DFT results

Calculations on an Y substitutional on Hf neighboring a C substitutional on O in m-HfO₂ (charge 0, spin 1/2, on the O site with 3 Hf at a mean 2.08 Å, about C1 symmetry, nucleus: O with 1 C at 1.47 Å and 3 Hf at 2.22 Å, 1.47 Å from the atom with the most spin) with HSE06 yield an isotropic ¹⁷O hyperfine constant A_iso of -9.29 MHz, an anisotropic ¹⁷O hyperfine coupling constant b (A∥ = a + 2b) of -11.1 MHz, an oxygen-17 quadrupole coupling constant (QCC) of -7.43 MHz, an asymmetry parameter η of 0.40, a local spin population from Voronoi analysis of 0.067 electrons and a PAW-sphere s spin population of the atom of 0.001 electrons.

With PBEsol on HSE06 geometries, we obtain for a S substitutional on O neighboring a S substitutional on O in β-Ga₂O₃ (space group C2/m, no. 12) (charge +1, spin 1/2, on the O site with 3 Ga at a mean 1.91 Å and the O site with 3 Ga at a mean 1.91 Å, about Ci symmetry, nucleus: O with 3 Ga at 1.84 to 1.95 Å, 3.14 Å from the atom with the most spin, mean of 2 alike) (remark: this charge is never the stable one) an isotropic ¹⁷O hyperfine constant A_iso of -7.04 MHz, an anisotropic ¹⁷O hyperfine coupling constant b (A∥ = a + 2b) of -2.63 MHz, an oxygen-17 quadrupole coupling constant (QCC) of 5.28 MHz and a local spin population from Voronoi analysis of 0.016 electrons.

With DD-PBE0 on HSE06 geometries, we obtain for a Mg vacancy defect neighboring a Li substitutional on Mg in cubic MgO (space group Fm-3m, no. 225) (charge -1, spin 1, about C2v symmetry, nucleus: O with 4 Mg at 2.10 to 2.20 Å and 1 Li at 2.22 Å, with the most spin, mean of 2 alike) an isotropic ¹⁷O hyperfine constant A_iso of -25.9 MHz, an anisotropic ¹⁷O hyperfine coupling constant b (A∥ = a + 2b) of -63.4 MHz, an oxygen-17 quadrupole coupling constant (QCC) of -16.5 MHz and a local spin population from Voronoi analysis of 0.868 electrons.

With PBEsol on HSE06 geometries, we obtain for a Mg substitutional on Al neighboring a Mg substitutional on Al in corundum (Al₂O₃) (charge +1, spin 3/2, about C1 symmetry, nucleus: O with 4 Al at 1.87 to 2.03 Å, 3.84 Å from the atom with the most spin) (remark: the ground state is unsure) an isotropic ¹⁷O hyperfine constant A_iso of -1.68 MHz, an anisotropic ¹⁷O hyperfine coupling constant b (A∥ = a + 2b) of -4.53 MHz, an oxygen-17 quadrupole coupling constant (QCC) of 1.42 MHz and a local spin population from Voronoi analysis of 0.089 electrons.

Calculations on a vanadium substitutional on Ti in tetragonal TiSrO₃ (space group I4/mcm, no. 140) (charge 0, spin 1/2, about C1 symmetry, nucleus: O with 1 V at 1.93 Å, 1 Ti at 1.96 Å and 2 Sr at 2.67 to 2.73 Å, 1.93 Å from the atom with the most spin) with PBEsol on HSE06 geometries (remark: some of the distortion may be the host's own) yield an isotropic ¹⁷O hyperfine constant A_iso of 3.13 MHz, an anisotropic ¹⁷O hyperfine coupling constant b (A∥ = a + 2b) of -3.99 MHz, an oxygen-17 quadrupole coupling constant (QCC) of -1.81 MHz and a local spin population from Voronoi analysis of 0.022 electrons.

With r²SCAN on HSE06 geometries, we obtain for a Cl substitutional on O in cubic Y₂O₃ (space group Ia-3, no. 206) (charge 0, spin 1/2, about C1 symmetry, nucleus: O with 4 Y at 2.22 to 2.30 Å, 4.24 Å from the atom with the most spin) (remark: in a test radical the isotropic part was over 25% off the all-electron value) an isotropic ¹⁷O hyperfine constant A_iso of -12.4 MHz and an anisotropic ¹⁷O hyperfine coupling constant b (A∥ = a + 2b) of -2.51 MHz.

Calculations on a Sn substitutional on In neighboring a C substitutional on O in c-In₂O₃ (charge 0, spin 1/2, on the In site with 6 O at a mean 2.18 Å, about C1 symmetry, nucleus: O with 4 In at 2.12 to 2.32 Å, 2.98 Å from the atom with the most spin) with HSE06 yield an isotropic ¹⁷O hyperfine constant A_iso of -19.7 MHz, an anisotropic ¹⁷O hyperfine coupling constant b (A∥ = a + 2b) of -8.23 MHz, an oxygen-17 quadrupole coupling constant (QCC) of 3.17 MHz, an asymmetry parameter η of 0.48, a local spin population from Voronoi analysis of 0.045 electrons and a PAW-sphere s spin population of the atom of 0.003 electrons.

Calculations on Ag on Zn's site next to a vacancy of O in wurtzite ZnO (space group P63mc) (charge +2, spin 1/2, about Cs symmetry, nucleus: O with 3 Zn at 1.98 to 2.01 Å and 1 Ag at 2.13 Å, 2.13 Å from the atom with the most spin) with r²SCAN on HSE06 geometries (remark: in a test radical the isotropic part was over 25% off the all-electron value) yield an isotropic ¹⁷O hyperfine constant A_iso of -62.1 MHz and an anisotropic ¹⁷O hyperfine coupling constant b (A∥ = a + 2b) of -37.6 MHz.

With DD-PBE0 on HSE06 geometries, we obtain for an Y substitutional on Zr neighboring a Cl substitutional on O in monoclinic ZrO₂ (charge +1, spin 1/2, on the O site with 3 Zr at a mean 2.09 Å, about C1 symmetry, nucleus: O with 3 Zr at 2.21 to 2.30 Å and 1 Cl at 2.37 Å, with the most spin) (remark: this charge is never the stable one) an isotropic ¹⁷O hyperfine constant A_iso of -45.4 MHz, an anisotropic ¹⁷O hyperfine coupling constant b (A∥ = a + 2b) of -116 MHz, an oxygen-17 quadrupole coupling constant (QCC) of -12.6 MHz and a local spin population from Voronoi analysis of 0.749 electrons.

Calculations on a Ge vacancy defect neighboring a Si substitutional on Ge in argutite (GeO₂) (charge -2, spin 1, about C1 symmetry, nucleus: O with 1 Si at 1.80 Å and 2 Ge at 1.90 to 1.96 Å, 6.33 Å from the atom with the most spin) with PBEsol on HSE06 geometries yield an isotropic ¹⁷O hyperfine constant A_iso of -9.49 MHz, an anisotropic ¹⁷O hyperfine coupling constant b (A∥ = a + 2b) of -12.5 MHz, an oxygen-17 quadrupole coupling constant (QCC) of 5.08 MHz and a local spin population from Voronoi analysis of 0.149 electrons.

Calculations on a La substitutional on Zr neighboring a Ga substitutional on Hf in ordered Hf₀.₅Zr₀.₅O₂ (space group Pc, no. 7) (polar orthorhombic phase, Hf and Zr in alternate (001) planes, charge -1, spin 1/2, about C1 symmetry, nucleus: O with 2 Zr at 2.05 to 2.16 Å and 1 Hf at 2.13 Å, 2.68 Å from the atom with the most spin) with r²SCAN on HSE06 geometries (remark: this charge is never the stable one; in a test radical the isotropic part was over 25% off the all-electron value) yield an isotropic ¹⁷O hyperfine constant A_iso of -3.22 MHz and an anisotropic ¹⁷O hyperfine coupling constant b (A∥ = a + 2b) of -3.73 MHz.

With HSE06, we obtain for a La substitutional on Zr neighboring a La substitutional on Zr in zircon-type ZrSiO₄ (charge +2, spin 2, about C2 symmetry, nucleus: O with 1 Si at 1.66 Å, 1 Zr at 2.15 Å and 1 La at 2.73 Å, 5.14 Å from the atom with the most spin, mean of 2 alike) (remark: the defect's images may have set the spin's place) an isotropic ¹⁷O hyperfine constant A_iso of -16.0 MHz, an anisotropic ¹⁷O hyperfine coupling constant b (A∥ = a + 2b) of -20.2 MHz, an oxygen-17 quadrupole coupling constant (QCC) of -8.24 MHz, an asymmetry parameter η of 0.84, a local spin population from Voronoi analysis of 0.501 electrons and a PAW-sphere s spin population of the atom of 0.011 electrons.